Simulation summary

* LuPd3 (Pm-3m): PET-MAD-S 1.6 (machine-learned potential) incompressibility 126 GPa
* Hf2Zr3O10 (R-3m): DFT-PBE length of lattice vector a 3.606 Å, c 44.17 Å, mass per unit volume 7.918 g cm⁻³, mean nearest-neighbour distance 2.200 Å, min. Zr–1NN distance 2.211 Å, maximum first-shell bond length around zirconium 2.225 Å
* Ti2VSnSe8 (P-3m1), (0001)-plane biaxial strain: -1.2%: PBE+D3(BJ) lattice strain perpendicular to the (0001) planes 0.750 %
* Co2WReO8 (P2): r2SCAN+rVV10 (remark: doubtful: it includes the strain energy of another functional's geometry) enthalpy of formation -1.78 eV per atom
* Pb2SnTiO6 (Fm-3m): DFT-PBEsol conduction-band effective mass 0.28 m₀
* hexagonal molybdenum phosphide, +2% (10-10) biaxial strain, out-of-plane dimension fixed: SevenNet-l3i5 (machine-learned potential) wavenumber of the lowest-lying optical phonon at the Brillouin zone centre (negative if imaginary) 284.5 1/cm
* TmVP4 (Pbam): DFT-PBE length of lattice vector a 8.985 Å, unit-cell parameter b 13.98 Å, c 3.404 Å
* Ti3V2CN4 (R3m), 12 GPa: DFT-PBEsol atomic volume 8.7 Å³ per atom
* HfTaSi (Ima2): DFT-PBE near-Fermi-level density of states (DOS, window half-width ≈ 0.2 eV) 0.552 states/eV per atom
* ZrTaCN (P3m1), (0001)-plane biaxial strain: -0.5%: DFT-PBE atomic volume 11.6 Å³ per atom
* Al3P2As (P3m1), +1% uniaxial strain along [0001]: PET-OMAD-S+D3(BJ) (machine-learned potential) atomic volume 20.8 Å³ per atom
* Ag6AlBi (Pmm2): DFT-PBE atomic volume 19.3 Å³ per atom